{"compound": "PtNi2(10-11) slab", "space_group": "P-3m1, #164", "system": "d_slab = 6.4 Å", "method": "GGA-PBEsol", "surface energy [J/m2]": 2.40}
{"compound": "beta-tritin tetranitride(0001) slab", "system": "d_slab = 8.6 Å", "method": "BLYP", "remark": "doubtful: it includes the strain energy of another functional's geometry", "surface energy [J/m2]": 1.37}
{"compound": "Pd2GeSi(001) slab", "space_group": "P21, #4", "system": "d_slab = 10.7 Å", "method": "GGA-PBE", "remark": "doubtful: the cells may differ in a second way, such as a distortion that only some of them made, so their differences needn't come from the stated change", "surface energy [J/m2]": 0.58}
{"compound": "Zn2Al3(010) slab", "space_group": "Immm, #71", "system": "d_slab = 14.2 Å", "method": "PET-MAD-S 1.6 (machine-learned potential)", "surface energy [J/m2]": 1.07}